DFT results

Compound; Symmetry; Functional; Result
C12H34N2Nd2O26P4; No. 2; r2SCAN+rVV10; [011] hole mass 22 mₑ
AgInHfS3; No. 63; r²SCAN; "m_h* along a 0.35 mₑ; m_h* (∥ c) 0.45 mₑ; hole eff. mass (b direction) 0.82 mₑ"
tetragonal thallium indium selenide; -; r2SCAN+rVV10; "m_h* (ab plane) 0.36 mₑ; m_h* (∥ c) 1.6 mₑ"
CsCoCrCl6; C2; r2SCAN+U+rVV10; "m* of holes at 5° from the a-axis 5.9 mₑ; hole eff. mass (b direction) 9.1 mₑ; hole eff. mass (5° from ab-plane normal) 25 mₑ"
LaTiNbO6; No. 163; r²SCAN; "m_h* (ab plane) 2.0 mₑ; m_h* (∥ c) 1.5 mₑ"
CuMgCoF6; No. 15; r2SCAN+U; "hole effective mass m_h* at 7° to the [101] axis 7.1 mₑ; hole eff. mass (b direction) 9.4 mₑ; hole effective mass m_h* at 23° to the [10−1] axis 34 mₑ"
olivine-type MgCoSiO4; -; r2SCAN+U; "hole eff. mass (b direction) 2.4 mₑ; m_h* along a 8.6 mₑ; m_h* (∥ c) 11 mₑ"
C9H10NO12Tb; No. 2; r2SCAN+rVV10; effective hole mass along a direction tilted 19° from the c axis 34 mₑ
lead diphosphate; No. 2; r²SCAN; "hole effective mass at 23° from the b axis 5.8 mₑ; hole effective mass m_h* at 24° to the [1−10] axis 13 mₑ; hole eff. mass (12° from ab-plane normal) 27 mₑ"
CsNb2PS10; No. 7; r2SCAN+rVV10; "[101] hole mass 1.4 mₑ; hole effective mass m_h* at 6° to the [10−1] axis 3.2 mₑ; hole eff. mass (b direction) 17 mₑ"
Ba3La3Ti4NbO18; No. 160; r²SCAN; "m_h* (ab plane) 3.3 mₑ; m_h* (∥ c) 9.6 mₑ"
C8H8N4O2S; Cc; r2SCAN+rVV10; hole eff. mass (b direction) 0.89 mₑ
PbRuTeO6; P312; r²SCAN; m_h* (ab plane) 1.7 mₑ
CaIrF6; C2/m; r²SCAN; "hole effective mass at 8° from the a* axis 12 mₑ; hole eff. mass (b direction) 26 mₑ; effective hole mass along a direction tilted 8° from the c axis 30 mₑ"
ordered Mg0.5Hg0.25Cd0.25Se; No. 121; r2SCAN+rVV10; "m_h* (ab plane) 0.83 mₑ; m_h* (∥ c) 1.1 mₑ"
AlB12H12; No. 2; r2SCAN+rVV10; "hole effective mass m_h* at 13° to the [101] axis 4.7 mₑ; hole effective mass m_h* at 16° to the [10−1] axis 11 mₑ; hole effective mass m_h* at 6° from the b* axis 46 mₑ"
ordered Rb0.5K1.5S; No. 115; r2SCAN+rVV10; "m_h* (ab plane) 9.2 mₑ; m_h* (∥ c) 4.1 mₑ"
Ca4O3F2; No. 12; r²SCAN; "hole eff. mass (b direction) 1.3 mₑ; m_h* along a 2.8 mₑ"
RbNaAuH3; P63/mmc; r²SCAN; "m_h* (ab plane) 0.81 mₑ; m_h* (∥ c) 1.9 mₑ"
BaLaAgSeS2; No. 63; r2SCAN+rVV10; "m_h* along a 0.62 mₑ; m_h* (∥ c) 1.2 mₑ; hole eff. mass (b direction) 2.0 mₑ"
CuMg2F6; Cmce; r²SCAN; "hole eff. mass (b direction) 13 mₑ; m_h* (∥ c) 23 mₑ"
Ca6Te5; No. 12; r2SCAN+rVV10; "hole effective mass m_h* at 6° to the [101] axis 1.1 mₑ; hole eff. mass (b direction) 6.2 mₑ; hole effective mass m_h* at 6° to the [10−1] axis 7.2 mₑ"
RhSF; No. 156; r2SCAN+rVV10; "m_h* (ab plane) 1.7 mₑ; m_h* (∥ c) 0.81 mₑ"
SrCa2TeO6; R-3; r²SCAN; "m_h* (ab plane) 3.2 mₑ; m_h* (∥ c) 4.1 mₑ"